GeSi5N8 in I-4 by DFT-LDA (remark: doubtful) -> directional harmonic mean hole mass ⟨1/mh*⟩⁻¹ 1.372 m_0